DFT results

| Crystal | System | Functional | Remark | Bader charge of F (ground state) [e] | Bader charge of F (with the core hole, counting its charge) [e] | Range of the initial-state F 1s shifts over the like atoms (highest less lowest) [eV] |
|---|---|---|---|---|---|---|
| fluorinated monoclinic HfO2(-111), with 18.3 F per nm² | surface F atom (bonded to 2 Hf; 0.3 Å below the adsorbate-free surface's top heavy atom; one of 2 alike) beside intact adsorbed SiMe3(OMe), coverage 0.76 per nm² | r2SCAN on r2SCAN+rVV10 geometries | the surface is metastable, as it has a lower form; a bond of the surface opens | -0.72 | -0.01 | 0.12 |